Computed values

According to HISS, a near-interface As dangling bond back-bonded to one Al, one Ga and one In in Al$_{2}$O$_{3}$/As-terminated In$_{0.5}$Ga$_{0.5}$As(001) (1.1 Å beneath the top (001) surface of In$_{0.5}$Ga$_{0.5}$As, As-terminated, in contact with Al$_{2}$O$_{3}$, interface 1) (remark: one site in one model; the same calculation in HSE06 failed its lab check on Si and SiC) has an effective correlation energy U_eff at charge state 0 of 0.09 eV.
At the LAK on r2SCAN geometries level, an O atom (bonded to 1 Ga and 3 Zn; 2.40 Å from the defect) at an O vacancy (charge +2; the missing O was bonded to 2 Ga and 2 Zn; nearest metals Zn at 1.6 Å, Zn at 2.1 Å, Ga at 2.4 Å, Ga at 2.9 Å and Zn at 3.1 Å) in a-Ga-Zn-O (cation ratio Ga:Zn = 1:2) (remark: such values missed their lab check; a learned potential made the glass; includes a lasting rearrangement of the glass) shows a C_Q (e²qQ/h) of ¹⁷O of -1.30 MHz.